DD-PBE0 predicts that fluorine substituting for oxygen in amorphous gallium zinc oxide with Ga:Zn = 1:2 (O site originally coordinated by Ga (1.87 Å) and three Zn (1.99, 2.20, 2.21 Å), EF at the CBM, referenced to ½F2 and ½O2) (remark: a learned potential made the glass; not checked against measurements; one site in one model) has an energy of formation for charge state +1 of 0.04 eV and an energy of formation for charge state -1 of -0.84 eV.

r²SCAN predicts that N on O's site in amorphous In-Zn oxide (In:Zn = 1:3) (at an O site originally bonded to In at 2.08 Å, In at 2.11 Å, Zn at 2.15 Å, In at 2.35 Å, Fermi level at the conduction band minimum, against ½N2 and ½O2) (remark: a learned potential made the glass; not checked against measurements, and a related check on crystals missed; a single hole may be bound too weakly; one site in one model) has an energy of formation for charge state 0 of 4.24 eV.

HSE06 (relaxed in HSE06) gives an interstitial O2 molecule in amorphous Ga2O3 (at a site beside a void where it rests at charge 0 as a triplet O2 molecule, with O bonded to no metal, and O bonded to no metal, Fermi level at the conduction band minimum, against O2 gas) (remark: a learned potential made the glass; not checked against measurements, and a related check on crystals missed; without dispersion; one site in one model) an energy of formation for charge state 0 of 1.11 eV, an energy of formation for charge state -1 of 0.74 eV and an energy of formation for charge state -2 of -1.15 eV.

HSE06 (relaxed in HSE06) predicts that fluorine substituting for oxygen in amorphous indium zinc oxide with In:Zn = 1:1 (averaged across sites, EF at the CBM, relative to half the F2 and half the O2 energies) (remark: a learned potential made the glass; not checked against measurements; some sites trap no further electrons) has an energy of formation for charge state +1 of -1.33 eV.

optB88-vdW//rev-vdW-DF2 predicts that CHNH on the mixed silicon/titanium-terminated Ti5Si3 (0001) surface (remark: the same calculation in rev-vdW-DF2 missed its lab check; the program warned about an electronic state) has a formation energy taking CH4(g), NH3(g) and H2(g) as reference states of -0.58 eV.

HSE06 gives near-interface oxygen vacancy in a-SiO2/a-InGaZnO4 (0.8 Å deep in a-InGaZnO4 from interface 1, bonded to 1 Ga, 1 In and 1 Si, for EF at the valence band edge of a-InGaZnO4 and O2 molecules as the reservoir) (remark: one site in one model; a lower structure may be missing; not checked against measurements) a formation energy for a defect charge of +2 of -1.47 eV.

RPBE//rev-vdW-DF2 gives Al(Me-amd)(CH3) adsorbed on Cu(111) (Me-amd: N,N'-dimethylacetamidinate) (remark: the same calculation in rev-vdW-DF2 missed its lab check) a formation energy relative to Al(s), CH4(g), NH3(g) and H2(g) of 4.94 eV.

HSE06 (relaxed in HSE06) predicts that F on O's site in amorphous Ga-Zn oxide (Ga:Zn = 1:5) (at an O site originally bonded to Zn at 1.90 Å, Zn at 1.95 Å, Zn at 1.99 Å, Zn at 2.06 Å, Fermi level at the conduction band minimum, against ½F2 and ½O2) (remark: a learned potential made the glass; not checked against measurements; one site in one model) has an energy of formation for charge state +1 of -0.28 eV.

DD-PBE0 gives N_O in amorphous In-Ga-Zn-O (In:Ga:Zn = 10:1:1) (O site with Ga–O = 1.84 Å and In–O = 2.04, 2.14 Å before defect formation, EF = E_CBM, chemical potentials from ½N2 and ½O2) (remark: a learned potential made the glass; not checked against measurements, and a related check on crystals missed; one site in one model) an energy of formation for charge state +1 of 5.54 eV and an energy of formation for charge state -1 of 3.73 eV.

RPBE//rev-vdW-DF2 gives CoO(iPr-amd) adsorbed on Co(0001) (iPr-amd: N,N'-diisopropylacetamidinate) (remark: the same calculation in rev-vdW-DF2 missed its lab check) an E_f [Co(s)/CH4(g)/NH3(g)/H2O(g)/H2(g) references] of 9.83 eV.

r2SCAN+rVV10//rev-vdW-DF2 predicts that COOH adsorbed on Rh(111) precovered with 6.0 Cl per nm² (1.01 nm² cell) (remark: the same calculation in rev-vdW-DF2 missed its lab check on clean surfaces; the slab's lower magnetic state isn't used) has a formation energy taking H2O(g), CH4(g) and H2(g) as reference states of 1.42 eV and a ΔΔE_ads vs. clean surface (positive = weaker binding) of 0.21 eV.

r²SCAN gives a neutral N vacancy in NbN in P-6m2 (rich limits set by the pure elements or spontaneous vacancies, ignoring other compounds) (remark: not checked against measurements) an energy of formation at Nb-rich chemical potentials of 1.96 eV and an energy of formation at N-rich chemical potentials of 4.62 eV.

DD-PBE0 gives N_O in amorphous In-Ga-Zn-O (In:Ga:Zn = 2:2:1) (O site, originally CN = 3 with r(O–Ga) = 1.83, 1.87 Å and r(O–In) = 2.19 Å, EC − EF = 0, w.r.t. ½N2 and ½O2) (remark: a learned potential made the glass; not checked against measurements, and a related check on crystals missed; a single hole may be bound too weakly; one site in one model) an energy of formation for charge state 0 of 5.08 eV.

r2SCAN+rVV10//rev-vdW-DF2 predicts that SiHCl2 on the Si-terminated (111) surface of C54-phase TiSi2 (remark: the same calculation in rev-vdW-DF2 missed its lab check) has a formation energy taking HCl(g), SiH4(g) and H2(g) as reference states of -2.29 eV.

optB88-vdW//rev-vdW-DF2 gives CH3C(CH)N adsorbed on Si-terminated hexagonal MoSi2(10-11) (remark: the same calculation in rev-vdW-DF2 missed its lab check) a formation energy taking CH4(g), NH3(g) and H2(g) as reference states of 2.13 eV.

rev-vdW-DF2 gives Al(CH3)Br on Mo(111) (remark: this method missed its lab check) a formation energy relative to Al(s), HBr(g), CH4(g) and H2(g) of -3.18 eV.

RPBE//rev-vdW-DF2 gives the Ru(0001) surface with adsorbed Ru(cyclo[CH2CHCHCHCHCH])(C6H6) (remark: the same calculation in rev-vdW-DF2 missed its lab check) an E_form (ref. Ru(s), CH4(g), H2(g)) of 15.01 eV.

DD-PBE0 predicts that amorphous In2O3 containing an O_i defect (at a site where it rests at charge 0 as a peroxide ion, with O bonded to In at 2.15 Å, In at 2.40 Å, and O bonded to In at 2.20 Å, In at 2.23 Å, In at 2.26 Å, Fermi level at the conduction band minimum, against ½O2) (remark: a learned potential made the glass; not checked against measurements, and a related check on crystals missed; a single hole may be bound too weakly; one site in one model) has an energy of formation for charge state -1 of 0.83 eV.

r²SCAN gives N_O in amorphous In-Ga-Zn-O (In:Ga:Zn = 1:2:1) (for EF at the conduction band minimum and ½N2 and ½O2 reservoirs, at the oxygen site formerly bound to gallium at 1.88, 1.93 and 1.98 Å) (remark: a learned potential made the glass; not checked against measurements, and a related check on crystals missed; one site in one model; includes a lasting rearrangement of the glass) an energy of formation for charge state -1 of 3.69 eV.

r²SCAN gives an interstitial N2 molecule in amorphous In-Ga-Zn oxide (In:Ga:Zn = 1:1:4) (site next to a void, relaxing at q = 0 to an N2 molecule with one N–Zn bond of 2.44 Å and no metal bond on the other N, Fermi level at the CBM, referenced to gas-phase N2) (remark: a learned potential made the glass; not checked against measurements; without dispersion; one site in one model) an energy of formation for charge state 0 of 1.32 eV.

HSE06 gives one added water molecule (whole or as two hydroxyls) in amorphous In-Ga oxide (In:Ga = 1:2) (at a site beside a void where it rests at charge 0 as two hydroxyls, with O bonded to Ga at 1.85 Å, Ga at 2.02 Å, and O bonded to Ga at 1.84 Å, Ga at 1.87 Å, Fermi level at the conduction band minimum, against water vapour) (remark: a learned potential made the glass; not checked against measurements, and a related check on crystals missed; without dispersion; one site in one model) an energy of formation for charge state 0 of -1.56 eV.

optB88-vdW//rev-vdW-DF2 predicts that SiF2CH3 on the mixed nickel/silicon-terminated NiSi (111) surface (remark: the same calculation in rev-vdW-DF2 missed its lab check) has a formation energy relative to CH4(g), SiH4(g), HF(g) and H2(g) of -3.43 eV.

RPBE//rev-vdW-DF2 gives Ir(C2H5)(CO)3 on the mixed aluminum/iridium-terminated IrAl (110) surface (remark: the same calculation in rev-vdW-DF2 missed its lab check) a formation energy relative to Ir(s), CH4(g), H2O(g) and H2(g) of 6.46 eV.

r²SCAN gives a peroxide center from intrinsic hole trapping (q = +2) in amorphous indium-gallium-zinc oxide with a metal atom ratio of 3:2:1 (localized within a few Å of an O site at the valence band maximum, originally coordinated by one Zn (1.90 Å) and two In (2.08, 2.10 Å), Fermi level at the CBM, referenced to the defect-free film) (remark: a learned potential made the glass; not checked against measurements, and a related check on crystals missed; one site in one model) an energy of formation for charge state +2 of 2.39 eV.